First-principles data

compound; system; method; remark; result
Mo(C6H6)(CO)2* → Mo(C6H6)(CO)* + CO* on Mo(110); -; harmonic transition-state theory on optB88-vdW//rev-vdW-DF2; "the same calculation in rev-vdW-DF2 missed its lab check on barriers; close to its periodic image, so may depend on the cell's size; the saddle has no imaginary mode on a rigid slab; the barrier may be too low, as DFT didn't follow the whole path"; log₁₀(k_−1/s⁻¹), reverse step, per site with θ = 1 for each reacting adsorbate, T = 300 °C 6.9
dissociation of adsorbed SiH2I2 into SiH2I* and I* on Si-terminated C54 TiSi2(111); -; harmonic transition-state theory on r2SCAN+rVV10//rev-vdW-DF2; "the same calculation in rev-vdW-DF2 missed its lab check on barriers; it probably has a faster way to split"; "log₁₀(k_−1/s⁻¹), reverse step, per site with θ = 1 for each reacting adsorbate, T = 300 °C 0.9; log10 of the reaction probability per gas-surface collision at 300 °C -3.6"
SiHOCH3* → SiOCH3* + H* on the Si-terminated NbSi2(10-12) surface; -; harmonic transition-state theory on RPBE//rev-vdW-DF2; -; log₁₀(k_−1/s⁻¹), reverse step, per site with θ = 1 for each reacting adsorbate, T = 300 °C 8.5
surface reaction WO2Cl2(ads) + BH2(ads) → WO2Cl(ads) + BH2Cl(ads) on W(110); -; harmonic transition-state theory on optB88-vdW//rev-vdW-DF2; "the same calculation in rev-vdW-DF2 missed its lab check on barriers; an earlier saddle may be higher"; log₁₀(k_−1/s⁻¹), reverse step, per site with θ = 1 for each reacting adsorbate, T = 300 °C 9.3
protonation of adsorbed acac by NH3* to form Hacac* and NH2* on Ru(0001); Hacac: acetylacetone (enol), acac: acetylacetonate; harmonic transition-state theory on RPBE//rev-vdW-DF2; -; log₁₀(k_−1/s⁻¹), reverse step, per site with θ = 1 for each reacting adsorbate, T = 300 °C 7.3
dissociation of adsorbed CCCHCC to adsorbed CHCC and C2 on Sc/Si-terminated ScSi(010) (c < a < b setting); -; harmonic transition-state theory on r2SCAN+rVV10//rev-vdW-DF2; "the same calculation in rev-vdW-DF2 missed its lab check on barriers; the program warned about an electronic state"; log₁₀(k_−1/s⁻¹), reverse step, per site with θ = 1 for each reacting adsorbate, T = 300 °C -0.2
bond-breaking step that turns adsorbed AlI2 into adsorbed AlI plus iodine adatom on Al/Co-terminated CoAl(110); -; harmonic transition-state theory on r2SCAN+rVV10//rev-vdW-DF2; "the same calculation in rev-vdW-DF2 missed its lab check on barriers; the slab's lower magnetic state isn't used"; log₁₀(k_−1/s⁻¹), reverse step, per site with θ = 1 for each reacting adsorbate, T = 300 °C 9.4
the reaction SiI* → I* + Si* on Si-terminated tetragonal MoSi2(112); -; harmonic transition-state theory on RPBE//rev-vdW-DF2; -; log₁₀(k_−1/s⁻¹), reverse step, per site with θ = 1 for each reacting adsorbate, T = 300 °C 5.8
reaction Al(C2H5)2* + TiCpCl3* → Al(C2H5)2Cl* + TiCpCl2* on Al-terminated Al3Ti(110); -; harmonic transition-state theory on optB88-vdW//rev-vdW-DF2; the same calculation in rev-vdW-DF2 missed its lab check on barriers; log₁₀(k_−1/s⁻¹), reverse step, per site with θ = 1 for each reacting adsorbate, T = 300 °C 5.8
reaction Hf(N(CH3)2)2* + H* → Hf(N(CH3)2)* + HN(CH3)2* on Si-terminated HfSi(210) (axes b < c < a); -; harmonic transition-state theory on rev-vdW-DF2; "this method missed its lab check on barriers; no saddle was found on the path"; log₁₀(k_−1/s⁻¹), reverse step, per site with θ = 1 for each reacting adsorbate, T = 300 °C 8.4
the reaction Al(CH3)3Cl* → Al(CH3)2Cl* + CH3* on Al/Rh-terminated RhAl(110); -; harmonic transition-state theory on RPBE//rev-vdW-DF2; -; log₁₀(k_−1/s⁻¹), reverse step, per site with θ = 1 for each reacting adsorbate, T = 300 °C 5.9
elementary step Ni(cyclo[C(CHCH3)CHCHCHCH])* → Ni* + cyclo[C(CHCH3)CHCHCHCH]* over NiSi2(111) with Si termination; -; harmonic transition-state theory on optB88-vdW//rev-vdW-DF2; the same calculation in rev-vdW-DF2 missed its lab check on barriers; log₁₀(k_−1/s⁻¹), reverse step, per site with θ = 1 for each reacting adsorbate, T = 300 °C 12.5
the reaction PH* → H* + P* on Mo/N-terminated β-Mo2N(001); -; harmonic transition-state theory on RPBE//rev-vdW-DF2; the saddle is mainly another motion than the bond's breaking; log₁₀(k_−1/s⁻¹), reverse step, per site with θ = 1 for each reacting adsorbate, T = 300 °C 5.9
splitting of adsorbed SiI3 into adsorbed SiI2 and one iodine adatom on the silicon-terminated (210) face of TiSi (axis lengths b < c < a); -; harmonic transition-state theory on optB88-vdW//rev-vdW-DF2; "the same calculation in rev-vdW-DF2 missed its lab check on barriers; a bond is so stretched that an adsorbate may be little more than its pieces; further bonds break past the saddle"; log₁₀(k_−1/s⁻¹), reverse step, per site with θ = 1 for each reacting adsorbate, T = 300 °C 9.7
the reaction Ni(dmap)2* → Ni(CH3N(CH2)CH2CH(CH3)O)(dmap)* + H* on Ni(111); dmap: 1-dimethylamino-2-propoxide; harmonic transition-state theory on RPBE//rev-vdW-DF2; -; "log₁₀(k_−1/s⁻¹), reverse step, per site with θ = 1 for each reacting adsorbate, T = 300 °C 4.8; log10 of the reaction probability per gas-surface collision at 300 °C -16.2"
BBB* → B2* + B* on the Si-terminated TaSi2(10-12) surface; -; harmonic transition-state theory on rev-vdW-DF2; "this method missed its lab check on barriers; the saddle has no imaginary mode on a rigid slab"; log₁₀(k_−1/s⁻¹), reverse step, per site with θ = 1 for each reacting adsorbate, T = 300 °C 9.0
AlH(CH3)2* dissociation to AlH(CH3)* and CH3* on Al–Sc-terminated Al3Sc(111) with an adlayer of 16.4 Al atoms nm⁻²; 1.16 nm² of surface per periodic cell; harmonic transition-state theory on RPBE//rev-vdW-DF2; "the surface itself rearranges; an adsorbed state may be short-lived; counts from the reactant's rearranged layer"; log₁₀(k_−1/s⁻¹), reverse step, per site with θ = 1 for each reacting adsorbate, T = 300 °C 6.8
the reaction SiBr3I* → SiBr2I* + Br* on Si-terminated tetragonal WSi2(112); -; harmonic transition-state theory on rev-vdW-DF2; "this method missed its lab check on barriers; the barrier may be far too high, as the path may not begin at the reactant's lowest pose; the saddle is mainly another motion than the bond's breaking"; "log₁₀(k_−1/s⁻¹), reverse step, per site with θ = 1 for each reacting adsorbate, T = 300 °C -3.5; log10 of the reaction probability per gas-surface collision at 300 °C -0.7"
the reaction Al(C2H5)2* + Ti(CH3)Cl3* → Al(C2H5)2Cl* + Ti(CH3)Cl2* on Al-terminated γ-TiAl(110); -; harmonic transition-state theory on rev-vdW-DF2; "this method missed its lab check on barriers; a reactant or product has no intact minimum"; log₁₀(k_−1/s⁻¹), reverse step, per site with θ = 1 for each reacting adsorbate, T = 300 °C 9.5
reaction Al(CH3CH(CH2)CH3)3Cl* + Cu* → Al(CH3CH(CH2)CH3)2Cl* + Cu(CH3CH(CH2)CH3)* on Al-terminated θ-CuAl2(001); -; harmonic transition-state theory on RPBE//rev-vdW-DF2; "the saddle is only one stage's, and another may be higher; DFT didn't follow the whole path; the saddle is mainly another motion than the bond's breaking"; log₁₀(k_−1/s⁻¹), reverse step, per site with θ = 1 for each reacting adsorbate, T = 300 °C 4.7
elementary step SiC(CH3)(NCH3)2* → Me-amd* + Si* on Ir(111) (Me-amd = N,N'-dimethylacetamidinate); Me-amd: N,N'-dimethylacetamidinate; harmonic transition-state theory on rev-vdW-DF2; "this method missed its lab check on barriers; no saddle was found on the path"; log₁₀(k_−1/s⁻¹), reverse step, per site with θ = 1 for each reacting adsorbate, T = 300 °C -11.9
reaction of adsorbed IrCl3 with adsorbed H to give adsorbed IrCl2 and HCl on silicon-terminated IrSi(011) (lattice constants b < a < c); -; harmonic transition-state theory on RPBE//rev-vdW-DF2; a lower path, on which other bonds change too, may exist; log₁₀(k_−1/s⁻¹), reverse step, per site with θ = 1 for each reacting adsorbate, T = 300 °C 7.6
the reaction Al(CH3)Br* → AlBr* + CH3* on Al-terminated Al3Ta(110); -; harmonic transition-state theory on RPBE//rev-vdW-DF2; "the surface itself rearranges; the saddle has no imaginary mode on a rigid slab"; log₁₀(k_−1/s⁻¹), reverse step, per site with θ = 1 for each reacting adsorbate, T = 300 °C 12.7
the reaction cyclo[CH(Si)CHCHCHCH]* → (Cp)* + Si* on Ni-terminated δ-Ni2Si(100) (axes b < a < c); -; harmonic transition-state theory on optB88-vdW//rev-vdW-DF2; "the same calculation in rev-vdW-DF2 missed its lab check on barriers; the surface itself rearranges"; log₁₀(k_−1/s⁻¹), reverse step, per site with θ = 1 for each reacting adsorbate, T = 300 °C 8.7